Task: estimate the PBEsol result for Mg incorporated on the Ti sublattice in anatase titanium(IV) oxide (space group I4<sub>1</sub>/amd, no. 141) (1-in-10 replacement).
Answer: net spin moment of the cell 1.997 μB and largest spin moment on one atom 0.171 μB

Q: What does r2SCAN give for neutral interstitial Sb in Sr<sub>2</sub>Sb<sub>2</sub>O<sub>2</sub>S<sub>3</sub> (space group C2/m, no. 12) (27-atom host supercell)?
A: The net spin moment of the cell is 1 μB and the largest spin moment on one atom is 0.147 μB.

Q: What does r²SCAN+rVV10 give for Li incorporated on the Se sublattice (site 1 of 2) in rhombohedral indium(II) selenide (1-in-14 replacement) (remark: doubtful)?
A: The net spin moment of the cell is 0.250 μB and the largest spin moment on one atom is 0.019 μB.

Q: What does SCAN+rVV10 give for Cl substituting for O (next to 1 Mg and 2 Ni) in Mg2Ni3O8 (space group C2/m) (1 in 16)?
A: The net spin moment of the cell is 1 μB and the largest spin moment on one atom is 0.543 μB.